Crystal & Space group & System & Theory & Result \\
\hline
Fe2SnSi & P-6m2 & - & PBE & DOS near E$_F$ (about ±0.4 eV) 0.741 states/eV per atom; spin polarization near E$_F$ -50.15 %; maximum spin magnetic moment on a single atom 1.495 Bohr magnetons \\
monoclinic Ni$_2$CoMg$_6$ & P2 & +1% biaxial strain in the (001) plane & PBE & net spin moment 0.1 μ_B/atom \\